a Si dangling bond back-bonded to three C atoms near the interface of SiO2 on the polar faces of 4H-SiC (model 3) (0.6 Å into the 4H-SiC from interface 1, the Si face, (0001), of 4H-SiC against SiO2, total charge +1, reaction: Si-H + H on an anion → bare Si + H2) was studied in r2SCAN (remark: one path at one site in one model; the reactants have a lower arrangement; the same calculation in HSE06 missed its lab check), where its energy of the initial state relative to the neutral dangling bond alone, H2 in the gas and a hole at the valence edge of 4H-SiC equals -1.47 eV.